First-principles data

DFT-LDA run on beta-indium monoselenide [No. 194] (remark: doubtful: the gap is so narrow that the bands may be inverted) finished: effective mass of electrons = 0.05 m0; vs measured: InSe (phase not stated): electron mass 0.143 m_e
r2SCAN+rVV10 run on trigonal C2Ge2Si3Zr [No. 156] finished: crystallographic density D_x = 4.751 g/cm3, avg. NN distance r_NN = 2.107 Å, lattice constant a = 3.213 Å, lattice constant c = 13.48 Å, mean first-shell distance at the Zr site = 2.254 Å
PET-MAD-S 1.6 (machine-learned potential) run on ScH2F [P4/mmm] finished: bulk modulus B_0 = 57 GPa
DFT-LDA run on tetragonal O6Pb2SnZr [No. 107], +1% biaxial strain in the (001) plane, other dimensions held finished: strain energy = 2.956 meV/atom, average in-plane stress (tensile positive) = 3.440 GPa